formula & method & remark & energy barrier for migration of the pair formed by As on a Rh site and a Rh vacancy [eV] \\
\hline
As diffusion in fcc Rh (bulk) & DFT (PBEsol) & the same calculation in r2SCAN missed its lab check & 1.47 \\